MACE-MPA-0 (machine-learned potential) predicts that Ce2ZnNiN (space group P4/mmm) has a lowest optical phonon at the zone centre (negative if imaginary) of -65.98 cm⁻¹. OFR2 gives CrPt3Se8 (space group C2/m) a density of states within about 0.4 eV of the Fermi level of 0.256 states/eV per atom, a spin polarisation near the Fermi level of 15.13 % and a largest spin moment on one atom of 2.882 μB. PBEsol gives MnFe₅Ni₂ (space group P4₂/mmc) a formation energy of 0.10 eV/atom. PBEsol gives calcium peroxide (CaO₂) (space group C2/c) (remark: doubtful) a mean electron effective mass of 0.96 m_e. MACE-MPA-0 (machine-learned potential) predicts that Ba₂RuHgO₆ (space group Fm3̄m) has a formation energy of -1.66 eV/atom. PBEsol predicts that WAlO₄ (space group P2₁/c) has a density of states within about 0.4 eV of the Fermi level of 0.463 states/eV per atom and an energy relative to the C2/m order of 128.0 meV/atom. MACE-MPA-0 (machine-learned potential) gives RuIn₂ (space group Fddd) a lowest optical phonon at the zone centre (negative if imaginary) of 46.36 cm⁻¹. SOGGA predicts that Sn₄Ge₇C₅ (space group Pm) (remark: doubtful: it includes the strain energy of another functional's geometry) has a formation energy of 0.51 eV/atom. DD-r2SCANH predicts that C6Al2Cl10N2S4 (space group P-1) has a computed smallest direct gap of 2.525 eV. HSE06 gives KInP₂S₇ (space group C2) (at 2 GPa) a mean electron effective mass of 1.39 m_e. r2SCAN gives Mg₃CdZn₃O₇ (space group R3m) (under biaxial strain of +2.4% in the (0001) plane) a hole mass (harmonic mean over directions) of 0.786 m_e, an energy relative to the unstrained cell of 10.05 meV/atom and a mean in-plane stress, positive in tension of 5.380 GPa. HSE06 gives Ag₂Cu₅ (space group R3̄m) a computed band gap of 0.00 eV. HSE06 gives PbCu₃Te₂Se₂ (space group Fmm2) a computed band gap of 0.00 eV. PBEsol predicts that ordered HgBe₂Se₀.₅Te₂.₅ (space group P3m1) has a density of 6.376 g/cm³, a mean distance to the nearest neighbour of 2.465 Å, a lattice constant a of 4.100 Å, a lattice constant c of 20.65 Å and a mean distance from the Be site to its 4 nearest neighbours of 2.450 Å. DD-RSH-CAM gives C₁₀H₁₁NTe (space group P1̄) (at 2 GPa) a computed smallest direct gap of 4.719 eV. BLYP gives LaCrC₂ (space group Amm2) (at 4 GPa) a net magnetic moment of 0.32 μB/atom.